First-principles data

r²SCAN+rVV10 run on α-cristobalite SiO2(101) with 4.9 single silanols per nm², etch step (*O)2(*S)SiF + HCl(g) → (*O)(*S)SiClF + *OH (HCl breaking the Si-O back bond; S in place of one of the site's O neighbours), 1.63 nm² cell finished: Bader charge of the reacting O atom at the transition state = -1.53 e, Bader charge of the reacting Si atom at the transition state = 3.16 e, Bader charge of the reacting Cl atom at the transition state = -0.72 e, Bader charge of the reacting H atom at the transition state = 0.64 e
PBEsol ΔSCF on r²SCAN+rVV10 geometries run on am-Al2O3 with a surface OH concentration of 7.2 per nm², Br atom (bonded to Hf, and to Al of the surface) of intact adsorbed HfBr4, adsorbed at a surface density of 0.90 × 10¹⁴ per cm² (remark: not checked against measurements; one small patch, and a learned potential made the glass; the surface is metastable, as it has a lower form; a bond of the surface opens) finished: core-level Br 3d5/2 binding-energy shift (relative to Br bonded to Hf in gaseous HfBr4) = -2.36 eV
a collision-limit estimate on CCSD(T)//PBE0-D3(BJ) run on gas-phase reaction Hf(iBu)Cl3 → HfCl3 + iBu (remark: not checked against measurements) finished: log10 of an upper bound on the high-pressure rate constant in s⁻¹ (200 °C) = -14.4, log10 of an upper bound on the high-pressure rate constant in s⁻¹ (300 °C) = -8.4, log10 of an upper bound on the high-pressure rate constant in s⁻¹ (400 °C) = -4.2
BEEF-vdW on rev-vdW-DF2 geometries run on (111) face of bare copper, ordered monolayer of the sulfonic acid C10H5F17O3S (R-SO3H → RSO3* + ½ H2, R = 1H,1H,2H,2H-perfluorodecyl), 2.6 × 10¹⁴ molecules/cm², 1 per cell (remark: this kind of calculation missed its lab check; such changes were mostly too negative) finished: change in work function on coating = -0.12 eV
RPBE//r²SCAN+rVV10 run on Mo(110) bearing 0.9 terrace F per nm², etch step *MoF5 + *F → MoF6(g) (the Mo is an adatom, and takes F from the terrace), surface area of 1.12 nm² per cell (remark: not checked against measurements) finished: desorption energy of the gaseous product (from its lowest adsorbed form found) = 1.41 eV
harmonic transition-state theory on rev-vdW-DF2 run on splitting of surface-bound Al(C2H5)2(acac) into Al(C2H5)2 and acac adsorbates on the IrAl(110) surface terminated by aluminum and iridium, acac: acetylacetonate (remark: this method missed its lab check on barriers; the barrier may be far too high, as the path may not begin at the reactant's lowest pose) finished: log10 of the backward rate constant in s⁻¹ (300 °C, per site at unit coverages) = 9.5, log10 of the reaction probability per collision from the gas (300 °C) = 0.0
LAK on r²SCAN geometries run on In-Ga-Zn oxide (amorphous, 10:1:1 metal atomic ratio), O atom (bonded to 3 In; 3.29 Å from the defect) at an O vacancy (charge +2; the missing O was bonded to 4 In; nearest metals In at 2.1 Å, In at 2.3 Å, In at 2.7 Å, In at 2.9 Å and In at 3.2 Å) (remark: such values missed their lab check; a learned potential made the glass) finished: quadrupole coupling C_Q of ¹⁷O = 3.93 MHz
r²SCAN run on low-density a-InGaZnO4 (ρ = 5.53 g/cm³), O atom (bonded to 2 In and 1 Ga; 3.97 Å from the defect) at interstitial H (charge +1; as a hydroxyl; nearest metals Ga at 2.4 Å, In at 2.7 Å, Ga at 2.8 Å, Zn at 2.9 Å and In at 3.5 Å) (remark: not checked against measurements; a learned potential made the glass; without the cell's charged background, about 0.2 eV higher per unit of positive charge; with the core hole its sign may differ) finished: initial-state O 1s binding-energy shift (relative to its element's mean in the defect-free film) = -0.13 eV, initial-state O 1s binding-energy shift (relative to the same atom without the defect) = 0.18 eV
r²SCAN+rVV10 run on m-HfO2 (-111) slab in vacuum (P21/c, 6 cation layers), Sm-doped at the slab center, 2 Sm on Hf sites and 1 oxygen vacancy per 44 Å², unpassivated (remark: not checked against measurements) finished: mean effective coordination number of Sm = 6.55, mean bond length of Sm = 2.317 Å, mean Bader charge of Sm = 2.13 e, shortest distance from Sm to Sm = 3.62 Å, shortest distance from Sm to O vacancy = 1.79 Å, mean change in the bond vectors far from the dopants = 0.06 Å
r²SCAN+rVV10 run on Br-covered NiAl(110) at a coverage of 13.0 Br atoms/nm², starting from the clean surface, removal of one surface atom as NiBr2(g), surface area of 0.92 nm² per cell (remark: not checked against measurements; a rebuilt layer, which a real surface needn't reach; an upper bound) finished: removal energy (at the easiest site found, with any ligands taken from the surface) = 3.88 eV
PBEsol run on wz-Al0.75Sc0.25N with a cation-site Lu concentration of 2.08%, 0 GPa, Al35Sc12LuN48 quasirandom supercell, single configuration, one polar domain (remark: not checked against measurements) finished: piezoelectric constant e33 = 2.36 C/m², piezoelectric constant e31 = -0.73 C/m², piezoelectric constant e15 = -0.29 C/m², piezoelectric constant e31,f of a clamped film = -2.10 C/m²
r²SCAN+rVV10 run on ferroelectric o-phase (Pca21) Hf0.5Zr0.5O2 (001) layer between two grounded Ti-terminated TiN (111) contacts, 8 cation planes thick, ordered alloy, rock-salt TiN strained to fit the film, abrupt single-domain model, polarization counted from cubic fluorite, polarized from bottom to top, with one O moved from the film's outermost layer into the electrode at the bottom interface, one per 79 Å², neutral cell, planes counted from the interface that the polarization points away from (remark: not checked against measurements; an electrode reconstructed; the vacancy moved or changed its form; the defect is spread over several sites; the film became distorted at an interface) finished: mean cation Bader charge in cation plane 1 = 2.21 e, mean cation Bader charge in cation plane 2 = 2.67 e, mean cation Bader charge in cation plane 3 = 2.67 e, mean cation Bader charge in cation plane 4 = 2.67 e, mean cation Bader charge in cation plane 5 = 2.67 e, mean cation Bader charge in cation plane 6 = 2.64 e
r²SCAN+rVV10 on rev-vdW-DF2 geometries run on bare Co(0001), ordered monolayer of the amine C18H39N (R-NH2 → RNH2*, R = octadecyl) (remark: this kind of calculation missed its lab check) finished: packing density with the lowest energy per molecule (out of 3.81, 4.76 and 5.44) = 3.81 molecules/nm²
harmonic transition-state theory on r²SCAN+rVV10//rev-vdW-DF2 run on CH2NH2(a) → CH2(a) + NH2(a) at the Si-terminated CoSi2(111) surface (remark: the same calculation in rev-vdW-DF2 missed its lab check on barriers) finished: log10 of the forward rate constant in s⁻¹ (200 °C) = 7.0, log10 of the forward rate constant in s⁻¹ (300 °C) = 8.2, log10 of the forward rate constant in s⁻¹ (400 °C) = 9.0, log10 of the backward rate constant in s⁻¹ (300 °C, per site at unit coverages) = -1.3
r²SCAN+rVV10 run on (SH + H)/Ge(100)-(2×1) (one pair per dimer, all SH on one side of the row), surface Ge atom (bonded to 4 Ge; 3.4 Å below the surface's top heavy atom; one of 8 alike) finished: shortest bond length Ge-Ge = 2.45 Å, longest bond length Ge-Ge = 2.47 Å
PBEsol run on β-Si3N4(0001) functionalized with NH2 at 6.0/nm² and NH at 6.0/nm², band of the antisymmetric N-H stretch of weakly hydrogen-bonded NH2 bonded to Si (5 modes per cell) at the reacting site before the step N-H* + Hf(NEtMe)4 → N-Hf(NEtMe)3* + HNEtMe, in-plane cell area of 1.5 nm² finished: mean length of the stretching bonds = 1.023 Å
r²SCAN+rVV10 run on a-SiCN:H (39 at.% H, Si36N22C28H54), reaction Si-N + H2O → Si-OH + H-N of one molecule with one Si-N bond, at the transition state for one representative 1.72 Å Si–N bond, attacked Si coordinated by 4 N, leaving N by 3 Si at 120° and 127° to that bond (remark: the glass is a bond-switching model; other bonds change too; the attacked bond doesn't fully break) finished: Bader charge of the attacked Si = 3.08 e, Bader charge of the leaving N = -2.20 e, Bader charge of the molecule's O = -1.39 e, Bader charge of the transferred H = 0.54 e
RPBE//rev-vdW-DF2 run on an adlayer of atomic F on Si/Ti-terminated Ti5Si3(0001), 1.44 nm² cell (remark: not checked against measurements; the surface itself rearranges; its magnetic state may differ from rev-vdW-DF2's) finished: mean formation energy per adsorbate (14.6 per nm², against F2(g)) = -3.57 eV
ωB97M-V//ωB97X-D3(BJ) run on exit-channel complex of the gas-phase MoO2F2 + Al(CH3)2Cl → MoO2ClF + Al(CH3)2F ligand exchange, singlet state (remark: not checked against measurements) finished: enthalpy at 298 K relative to the separated reactants = -112.1 kJ/mol
HSE06 on r²SCAN geometries run on non-crystalline In-Ga oxide of metal composition In:Ga = 3:1, O atom (bonded to 3 In and 1 Ga at 1.98 to 2.18 Å), pristine, quenched model 2 (remark: such values missed their lab check; a learned potential made the glass) finished: quadrupole coupling C_Q of ¹⁷O = 1.47 MHz
harmonic transition-state theory on optB88-vdW//rev-vdW-DF2 run on decomposition of chemisorbed or physisorbed COH to surface-bound CO and H on Al/Rh-terminated RhAl(110) (remark: the same calculation in rev-vdW-DF2 missed its lab check on barriers) finished: log10 of the forward rate constant in s⁻¹ (200 °C) = 5.8, log10 of the forward rate constant in s⁻¹ (300 °C) = 7.2, log10 of the forward rate constant in s⁻¹ (400 °C) = 8.1, log10 of the backward rate constant in s⁻¹ (300 °C, per site at unit coverages) = -8.1
rev-vdW-DF2//r²SCAN+rVV10 run on bare tungsten(110), reaction MoCp2H2 → MoH(C5H5)2* + H* (MoCp2H2 = bis(cyclopentadienyl)dihydridomolybdenum) at a full inhibitor layer of acetic acid (bound by AcOH → C2H3O2* + ½ H2; 7.4 per nm²), A = 1.48 nm² per cell (remark: not checked against measurements; from a constrained structure, not a true saddle; the inhibitors move aside, over an unknown barrier) finished: transition-state energy (relative to the separated reactants) = 5.20 eV, activation barrier (from the adsorbed state) = 5.63 eV, shift of the transition-state energy by the inhibitor (inhibited less uninhibited surface, each at its best site) = 9.67 eV
LDA run on rutile modification of TiO2, (111) film at +3% biaxial strain, space group Cc, the ideal rutile cell's axes a ≤ b (remark: not checked against measurements; functionals disagree on how polar it is; the cell is polar, so this may be a frozen ferroelectric's response; undoped rutile TiO2 comes out much too soft) finished: ionic polarization from formal charges = 6.3 μC/cm²
rev-vdW-DF2 run on SiIN(C(CH3)(NCH(CH3)2))(CH(CH3)2) on a CoSi(100) surface with Co and Si atoms in its terminating layer finished: longest C-N bond length within the adsorbate = 1.49 Å, N-Si bond length within the adsorbate = 1.82 Å, Si-I bond length within the adsorbate = 2.71 Å